At the r2SCAN level, GeSi5 [P2/m] (at 3 GPa) shows a lowest q = 0 optical phonon frequency ν_opt (minus sign if imaginary) of 81.13 cm^-1.